Task: estimate the r2SCAN meta-GGA result for AsNiTa [Pnma, orthorhombic].
Answer: E_form -0.45 eV/atom